the reaction Mo(CH3NCH2)(N(CH3)2)3* → Mo(N(CH3)2)3* + CH3NCH2* on Si-terminated Mo5Si3(110) by rev-vdW-DF2 (remark: this method missed its lab check; further bonds break past the saddle) => activation energy from the adsorbed reactant 1.13 eV
monoclinic hafnium(IV) oxide [#14], complex formed by carbon replacing oxygen and an oxygen-site vacancy, on the O site with 3 Hf neighbours at a mean 2.08 Å and the O site with 3 Hf neighbours at a mean 2.08 Å, net spin 1 μB at charge +3 and 0 μB at charge +2, in a metastable form at charge +2 by r2SCAN + one-dimensional multiphonon theory with HSE06 coupling (remark: it has rearranged away from the named sites; one charge is never the lowest (negative U); other routes probably dominate; depends on where the coupling is taken; such values missed their lab check badly, and real capture can be far faster) => direct multiphonon electron capture cross-section at room temperature, charge state +3 2.6e-19 cm²
amorphous InGaO_x (In/Ga = 1/5), Ga atom (bonded to 4 O; 2.83 Å from the defect) at interstitial H (charge +1; as a hydroxyl; nearest metals Ga at 2.4 Å, Ga at 2.5 Å, Ga at 2.6 Å, Ga at 2.8 Å and Ga at 3.1 Å) by LAK on r2SCAN geometries (remark: such values missed their lab check; a learned potential made the glass; includes a lasting rearrangement of the glass) => ⁷¹Ga C_Q 16.8 MHz
Si(100)-(2×1), with one OH and one H on each dimer, and every OH on the same side of the row, Si atom (in SiH2; bonded to 2 H, and to O and Si of the surface) of reacted SiH2 (turned into H3OSi (with OH from the slab, on Si)), coverage 0.85 per nm² by r2SCAN on r2SCAN+rVV10 geometries (remark: the surface is metastable, as it has a lower form; other products may be lower) => ground-state Bader charge of Si 2.26 e, atoms-in-molecules (AIM) charge on Si with the core vacancy present and its charge counted 1.29 e, adsorbate Bader electron gain in the core-hole state (overstates charge transfer) 1.17
Ru(0001) with one hcp-bound O atom per four top-layer Ru atoms (2×2 periodicity), C atom (in C2H5; bonded to 2 H and C, and to 2 Ru of the surface) of reacted ZnEt2 (split into C2H5Zn (on Ru) and C2H5 (on Ru)), coverage 0.57 per nm² by PBEsol ΔSCF on r2SCAN+rVV10 geometries (remark: not checked against measurements; other products may be lower) => core-level C 1s binding-energy shift (relative to C bonded to 2 H, C and Zn in gaseous ZnEt2, after adding the adsorbate-free surface's work function) -0.39 eV
the reaction Ni(CH2CHCH2)2* → Ni(CH2CHCH2)(CH2CCH2)* + H* on Ni-terminated δ-Ni2Si(100) (axes b < a < c) precovered with 8.6 SiCl per nm², 1.05 nm² cell by harmonic transition-state theory on r2SCAN+rVV10//rev-vdW-DF2 (remark: the same calculation in rev-vdW-DF2 missed its lab check on clean surfaces' barriers; the surface itself rearranges; the layer rearranges into a lower form than its reference; an adsorbed state may be short-lived; the layer has a lower arrangement that the search missed; the layer rearranges into a higher form than its reference, and a lower one may exist; the barrier may be too low, as DFT didn't follow the whole path) => log10 of the reverse rate constant in s⁻¹ at 300 °C, per site at unit coverages -21.1
Mo(110), with half a layer of O in threefold hollows (2×1), one impact of a neutral 25 eV Ar atom, incident along the normal, on a line that passes 0.97 Å from Mo 0.1 Å below the top and 1.70 Å from Mo at the top, slab at 0 K by r2SCAN molecular dynamics (remark: one trajectory, not a mean) => final Ek(remaining atoms) at t = 341 fs 4.77 eV, potential-energy increase ΔEp in the final frame, at 341 fs 7.43 eV, cumulative energy removed by heat-bath damping at the end of the run (t = 341 fs) 5.41 eV
amorphous GaZnO_x (Ga/Zn = 1/1), O atom (bonded to 2 Ga and 1 Zn; 2.89 Å from the defect) at an O vacancy holding one H (charge +1; as H on metal; the missing O was bonded to 2 Ga and 1 Zn; nearest metals Ga at 1.8 Å, Zn at 2.1 Å, Ga at 2.8 Å, Zn at 2.9 Å and Ga at 3.2 Å) by HSE06 on r2SCAN geometries (remark: such values missed their lab check; a learned potential made the glass) => oxygen-17 quadrupolar coupling C_Q 5.15 MHz
gaseous AlMe2(hmds)⁻, doublet, anion of: (bis(trimethylsilyl)amido)dimethylaluminium by ωB97X-D3(BJ) (remark: the ion is at best metastable) => Al partial atomic charge (Hirshfeld) 0.23 e, net Hirshfeld charge of each methyl (CH3) ligand -0.33 e, Hirshfeld charge of the N(SiMe₃)₂ ligand -0.58 e, Al Hirshfeld spin population 0.62, spin population (Hirshfeld) of each Me ligand 0.09, Hirshfeld spin population on the bis(trimethylsilyl)amido ligand 0.21
isolated slab with 6 metal-atom layers built from bulk ferroelectric Pca21 HfO2 in the (111) orientation, polar axis c, 1×2 cell, with 2 × (OH⁻ added on the positive face and H⁺ added on the negative face), doped with 2 La for Hf and 1 O vacancy per 90 Å² cell, dopants in the outermost cation layer at the polarization's positive face by PBEsol on r2SCAN+rVV10 geometries (remark: the same calculation in r2SCAN+rVV10 missed its lab check) => energy change on moving La from the middle of the film to the given site (negative if favorable) -2.151 eV per La
bare (0001) surface of α-quartz SiO2, capped by siloxane (Si–O–Si) bridges, etch step (*O)3SiF + HF(g) + H2O(g) → (*O)2SiF2 + *OH + H2O(g) (HF breaking the Si-O back bond, with H2O as the proton's relay; once the site has reacted with 1 HF), 1.44 nm² cell by r2SCAN+rVV10 (remark: this method missed its lab check on barriers; a better way to the gas may need less) => overall Ea (max. rise from any state to a later one, incl. desorption) 1.04 eV
tantalum(III) nitride [#187], (10-10) cleavage through a layer of substitutional V on Ta sites, WC-type structure, 2.95 V per nm² or 1 per 4 primitive cells of the plane, neutral cell, cut between atomic planes 1.70 Å apart, with N outermost on one side and Ta on the other by DFT-r2SCAN (remark: r2SCAN probably overstates the clean faces' magnetism) => decohesion energy without relaxation at a separation of 0.25 Å beyond the equilibrium interplanar spacing 0.677 J/m^2, decohesion energy without relaxation at a separation of 0.45 Å beyond the equilibrium interplanar spacing 1.749 J/m^2, decohesion energy without relaxation at a separation of 0.52 Å beyond the equilibrium interplanar spacing 2.159 J/m^2, decohesion energy without relaxation at a separation of 0.65 Å beyond the equilibrium interplanar spacing 2.912 J/m^2, decohesion energy without relaxation at a separation of 0.9 Å beyond the equilibrium interplanar spacing 4.131 J/m^2, decohesion energy without relaxation at a separation of 1.4 Å beyond the equilibrium interplanar spacing 5.563 J/m^2
oxidative attack of H2O2 on the In–P bond of the In(OH)2(H2O)–PH2 cluster model of InP in water, no further explicit waters, etchant at 1 mol/L, multistep oxidation by r2SCAN-D4/SMD//B3LYP-D4 (remark: this method missed its lab check; includes the metal's uptake of water; the metal may hold too few waters) => free energy of the product complex with respect to the isolated reactants at 25 °C -319.4 kJ/mol
α-aluminum(III) oxide [#167], complex formed by carbon replacing oxygen and nitrogen replacing oxygen, charge +1, C1 symmetry by PBEsol at r2SCAN's lattice (remark: the ground state's spin is unsure) => d(N–C) at the defect 1.379 angstrom
clean NiAl(110), ordered monolayer of the phosphonic acid C11H26NO3P (R-PO(OH)2 → RPO3H* + ½ H2, R = 11-aminoundecyl), 3.46 molecules per nm², 2 per cell by rev-vdW-DF2 (remark: this kind of calculation missed its lab check; such tilts were far too large) => average chain tilt angle with respect to the surface normal 49 °
1L SnGeSSe (SnS-type, top Ge/S, bottom Sn/Se), uniform polarization reversal at fixed lattice, s is the path length over all atoms by r2SCAN+rVV10 (remark: not checked against measurements) => energy at s = 0.2 Å relative to the initial state 59.1 meV per 4-atom cell, energy at s = 0.48 Å relative to the initial state 171.1 meV per 4-atom cell, energy at s = 0.72 Å relative to the initial state 274.0 meV per 4-atom cell, energy at s = 0.93 Å relative to the initial state 416.1 meV per 4-atom cell, energy at s = 1.16 Å relative to the initial state 514.8 meV per 4-atom cell, energy at s = 1.37 Å relative to the initial state 407.8 meV per 4-atom cell